DFT results

r2SCAN+rVV10 gives NaCuPuTe3 in Cmcm a Na-site Vzz of -0.25 ×10²¹ V/m², an EFG asymmetry parameter η at the Na site of 0.04, an abs(CQ) for Na of 0.628 MHz, a highest NQR transition frequency for Na of 0.314 MHz, a Cu-site Vzz of 0.31 ×10²¹ V/m² and an EFG asymmetry parameter η at the Cu site of 0.37.

r2SCAN meta-GGA gives Na2PbPuF8 in Pmmm a formation energy per atom of -3.27 eV atom⁻¹.